DFT results

At the HSE level, a (10-10)-oriented surface of caesium bismuth bromide in P-3m1 (terminated by a half-occupied layer of CsBr over 2 Br, from the bulk band edges) shows an electron affinity of 3.2 eV.

According to r²SCAN, the (001) surface of Ag2Mo2O7 in P-1 (ending in Ag over O, from the bulk band edges) has an electron affinity of 4.0 eV.

According to r²SCAN, a (010)-oriented surface of Ag2Te4O11 in P-1 (terminated by a half-occupied layer of O over a half-occupied layer of O and O, from the bulk band edges) has an electron affinity of 5.6 eV.

According to HSE, a (010)-oriented surface of PdCs2Sb2 in Cmcm (terminated by Cs over CsSb2, from the bulk band edges) has an electron affinity of 1.4 eV.